HSE06 predicts that SrLa3Ti4O12 [P1, No. 1] has a calculated smallest direct gap of 1.72 eV.